First-principles data

Calculations on CaTiCl6 in R-3 with HSE06 yield an onset energy of strong light absorption (abs. coeff. 10/μm) of 3.462 eV, a reflectance at 589 nm of 13.44 %, a refractive index at 589 nm of 2.158, a 589 nm extinction coefficient of 0.000, a refractive index at 193 nm of 1.585 and a 193 nm extinction coefficient of 0.617.
Calculations on CaTiNb2O8 in I-4m2 (cell parameters taken from CaZrNb2O8) with HSE06 yield an onset energy of strong light absorption (abs. coeff. 10/μm) of 4.008 eV, a reflectance at 589 nm of 13.51 %, a refractive index at 589 nm of 2.162, a 589 nm extinction coefficient of 0.000, a refractive index at 193 nm of 2.537 and a 193 nm extinction coefficient of 0.745.
With B3LYP, we obtain for La2BiAlO6 in I4/m an onset energy of strong light absorption (abs. coeff. 10/μm) of 4.834 eV, a reflectance at 589 nm of 13.92 %, a refractive index at 589 nm of 2.190, a 589 nm extinction coefficient of 0.000, a refractive index at 193 nm of 2.996 and a 193 nm extinction coefficient of 1.168.
Calculations on BaCa3Zn2N2As2 in Pm with PBEsol yield an onset energy of strong light absorption (abs. coeff. 10/μm) of 1.832 eV, a reflectance at 589 nm of 38.39 %, a refractive index at 589 nm of 3.945, a 589 nm extinction coefficient of 1.078, a refractive index at 193 nm of 1.425 and a 193 nm extinction coefficient of 1.809.
Calculations on Rb2MgIBr3 in Immm (P = 1.5 GPa) with r2SCAN yield an onset energy of strong light absorption (abs. coeff. 10/μm) of 5.654 eV, a reflectance at 589 nm of 8.284 %, a refractive index at 589 nm of 1.808, a 589 nm extinction coefficient of 0.000, a refractive index at 193 nm of 2.366 and a 193 nm extinction coefficient of 0.457.
Calculations on ScHSSe in Cmc21 (ε_biax = +1% in the (010) plane) with r2SCAN+D3(BJ) yield an onset energy of strong light absorption (abs. coeff. 10/μm) of 2.501 eV, a reflectance at 589 nm of 23.45 %, a refractive index at 589 nm of 2.869, a 589 nm extinction coefficient of 0.152, a refractive index at 193 nm of 1.622 and a 193 nm extinction coefficient of 1.112.
Calculations on HfZrPtS3Se3 in Cm with PBE0 yield an onset energy of strong light absorption (abs. coeff. 10/μm) of 2.439 eV, a reflectance at 589 nm of 32.79 %, a refractive index at 589 nm of 3.679, a refractive index at 193 nm of 2.399 and a 193 nm extinction coefficient of 1.595.
Calculations on K2NiF4-type Ca2GeO4 with TASK yield an onset energy of strong light absorption (abs. coeff. 10/μm) of 6.404 eV, a reflectance at 589 nm of 8.058 %, a refractive index at 589 nm of 1.793, a 589 nm extinction coefficient of 0.000, a refractive index at 193 nm of 2.142 and a 193 nm extinction coefficient of 0.154.
With PBEsol, we obtain for Ag2Li2TiS4 in I-42m (-2% [001] uniaxial strain) an onset energy of strong light absorption (abs. coeff. 10/μm) of 2.205 eV, a reflectance at 589 nm of 31.48 %, a refractive index at 589 nm of 3.528, a 589 nm extinction coefficient of 0.305, a refractive index at 193 nm of 2.082 and a 193 nm extinction coefficient of 1.021.
With r2SCAN, we obtain for KNaZnCdSbP in P3m1 an onset energy of strong light absorption (abs. coeff. 10/μm) of 1.775 eV, a reflectance at 589 nm of 32.00 %, a refractive index at 589 nm of 3.534, a 589 nm extinction coefficient of 0.480, a refractive index at 193 nm of 1.198 and a 193 nm extinction coefficient of 1.559.
With r2SCAN, we obtain for chalcopyrite MgGeP2 an onset energy of strong light absorption (abs. coeff. 10/μm) of 2.531 eV, a reflectance at 589 nm of 30.82 %, a refractive index at 589 nm of 3.496, a 589 nm extinction coefficient of 0.002, a refractive index at 193 nm of 1.765 and a 193 nm extinction coefficient of 2.414.
Calculations on SrPbHf2O6 in Imm2 (ε_biax = +1.5% in the (100) plane) with PBEsol yield an onset energy of strong light absorption (abs. coeff. 10/μm) of 3.884 eV, a reflectance at 589 nm of 18.02 %, a refractive index at 589 nm of 2.475, a 589 nm extinction coefficient of 0.000, a refractive index at 193 nm of 2.102 and a 193 nm extinction coefficient of 1.895.
Calculations on ordered Cd0.75Hg0.25S0.25Se0.75 in Pm with M06-HF yield an onset energy of strong light absorption (abs. coeff. 10/μm) of 6.320 eV, a reflectance at 589 nm of 10.84 %, a refractive index at 589 nm of 1.982, a 589 nm extinction coefficient of 0.000, a refractive index at 193 nm of 2.621 and a 193 nm extinction coefficient of 0.242.
Calculations on SrZrTeO6 in P312 with HSE06 yield an onset energy of strong light absorption (abs. coeff. 10/μm) of 5.830 eV, a reflectance at 589 nm of 8.136 %, a refractive index at 589 nm of 1.798, a 589 nm extinction coefficient of 0.000, a refractive index at 193 nm of 1.965 and a 193 nm extinction coefficient of 0.451.
With mBJ, we obtain for LuScCu2O2Se2 in P4mm (-3% uniaxial strain along [110]) an onset energy of strong light absorption (abs. coeff. 10/μm) of 2.478 eV, a reflectance at 589 nm of 25.96 %, a refractive index at 589 nm of 3.078, a 589 nm extinction coefficient of 0.004, a refractive index at 193 nm of 2.588 and a 193 nm extinction coefficient of 1.820.
With r2SCAN+rVV10, we obtain for SrPbZn2O2S2 in P3m1 (uniaxial ε_[11-20] = +2.4%, ε⊥ = 0) an onset energy of strong light absorption (abs. coeff. 10/μm) of 3.359 eV, a reflectance at 589 nm of 19.41 %, a refractive index at 589 nm of 2.575, a 589 nm extinction coefficient of 0.000, a refractive index at 193 nm of 2.268 and a 193 nm extinction coefficient of 1.353.